{"compound": "Zn4Al", "system": "(10-11) film, about 10 Å thick ({733} on the underlying cubic axes), with Li for the outermost Zn", "method": "DFT-HSE06", "remark": "doubtful", "density of states within about 0.2 eV of the Fermi level [states/eV per atom]": 0.319}
{"compound": "Ga3NPAs", "space_group": "Imm2", "method": "DFT-PBEsol", "formation energy [eV per atom]": -0.2}